Task: estimate the r²SCAN result for an O atom (bonded to 2 Ga and 1 Zn; 2.58 Å from the defect) at an O vacancy with one H 2.8 Å away (charge -1; as H on metal; the missing O was bonded to 3 Ga; the metals nearest to the vacant site are Ga at 1.5 Å, Ga at 1.6 Å, Ga at 2.3 Å, Ga at 2.9 Å and Ga at 3.1 Å) in amorphous Ga-Zn oxide (Ga:Zn = 5:1) (remark: such values missed their lab check; a learned potential made the glass; metals trap two of the electrons).
Answer: oxygen-17 quadrupolar coupling C_Q 4.88 MHz and quadrupolar asymmetry parameter η$_Q$ 0.54

Task: estimate the LAK on r2SCAN geometries result for an O atom (bonded to 2 In and 1 Ga; 3.56 Å from the defect) at an O vacancy (charge 0; the missing O was bonded to 2 In and 1 Ga; nearest metals In at 1.8 Å, Ga at 1.8 Å, In at 2.5 Å, Ga at 3.6 Å and Ga at 3.6 Å) in amorphous InGaO_x (In/Ga = 1/2) (remark: such values missed their lab check; a learned potential made the glass).
Answer: oxygen-17 quadrupolar coupling C_Q 4.84 MHz

Task: estimate the r²SCAN result for an O atom (bonded to 1 In and 2 Ga at 1.85 to 2.14 Å) in a-InGaZnO (In:Ga:Zn = 1:4:1) (non-defective cell, melt-quench realization 6) (remark: such values missed their lab check; a learned potential made the glass).
Answer: oxygen-17 quadrupolar coupling C_Q 5.16 MHz and quadrupolar asymmetry parameter η$_Q$ 0.31

Q: What does LAK on r2SCAN geometries give for an O atom (bonded to 2 In and 1 Ga; to 2 In, 1 Ga and 1 Zn without the defect; 3.23 Å from the defect) at an O vacancy with one H 3.4 Å away (charge -1; as H on metal; the missing O was bonded to 2 In, 1 Ga and 1 Zn; the metals nearest to the vacant site are In at 1.5 Å, In at 1.8 Å, In at 2.6 Å, In at 2.8 Å and Ga at 3.4 Å) in a-InGaZnO (In:Ga:Zn = 2:3:1) (remark: such values missed their lab check; a learned potential made the glass; metals trap two of the electrons, and in HSE06 such forms are almost never as stable as charge +1)?
A: The oxygen-17 quadrupolar coupling C_Q is 3.94 MHz.

Task: estimate the r²SCAN result for an O atom (bonded to 2 Ga and 1 Zn; 3.07 Å from the defect) at an O vacancy (charge +2; the missing O was bonded to 2 Ga and 1 Zn; nearest metals Ga at 1.8 Å, Zn at 2.3 Å, Ga at 2.4 Å, Ga at 3.1 Å and Ga at 3.1 Å) in amorphous GaZnO_x (Ga/Zn = 2/1) (remark: such values missed their lab check; a learned potential made the glass).
Answer: oxygen-17 quadrupolar coupling C_Q 4.81 MHz and quadrupolar asymmetry parameter η$_Q$ 0.34

Task: estimate the LAK on r2SCAN geometries result for an O atom (bonded to 2 In and 2 Zn; 3.15 Å from the defect) at an O vacancy holding one H (charge +1; as H on metal; the missing O was bonded to 4 Zn; nearest metals Zn at 1.9 Å, Zn at 1.9 Å, Zn at 2.0 Å, Zn at 2.5 Å and Zn at 3.5 Å) in amorphous In-Zn oxide (In:Zn = 1:2) (remark: such values missed their lab check; a learned potential made the glass).
Answer: oxygen-17 quadrupolar coupling C_Q -2.17 MHz

Q: What does r²SCAN give for an O atom (bonded to 2 In, 1 Ga and 1 Zn; 3.20 Å from the defect) at an O vacancy with one H 3.5 Å away (charge -1; as H on metal; the missing O was bonded to 1 Ga and 3 Zn; the metals nearest to the vacant site are Zn at 1.5 Å, Ga at 1.7 Å, Zn at 2.0 Å, In at 3.3 Å and Ga at 3.5 Å) in amorphous In-Ga-Zn oxide (In:Ga:Zn = 3:2:1) (remark: such values missed their lab check; a learned potential made the glass; metals trap two of the electrons, and in HSE06 such forms are almost never as stable as charge +1)?
A: The oxygen-17 quadrupolar coupling C_Q is -2.19 MHz and the quadrupolar asymmetry parameter η$_Q$ is 0.85.

Task: estimate the HSE06 on r2SCAN geometries result for an O atom (bonded to 3 Ga; 2.90 Å from the defect) at an O vacancy (charge +2; the missing O was bonded to 1 In and 2 Ga; nearest metals Ga at 2.5 Å, In at 2.7 Å, In at 3.4 Å, Ga at 3.6 Å and Ga at 3.7 Å) in amorphous InGaO_x (In/Ga = 1/5) (remark: such values missed their lab check; a learned potential made the glass; includes a lasting rearrangement of the glass).
Answer: oxygen-17 quadrupolar coupling C_Q 4.54 MHz

Task: estimate the LAK on r2SCAN geometries result for an O atom (bonded to 3 In; 3.28 Å from the defect) at an O vacancy holding one H (charge +1; as H on metal; the missing O was bonded to 4 In; nearest metals In at 2.0 Å, In at 2.4 Å, In at 2.5 Å, In at 2.7 Å and Zn at 3.1 Å) in amorphous InZnO_x (In/Zn = 5/1) (remark: such values missed their lab check; a learned potential made the glass).
Answer: oxygen-17 quadrupolar coupling C_Q 4.68 MHz